Calculated properties

r²SCAN-D4//PBE0-D3(BJ) gives gaseous TaCl3 (remark: a ground state's spin is unsure) an energy of the triplet relative to the singlet of 2.1 kJ/mol.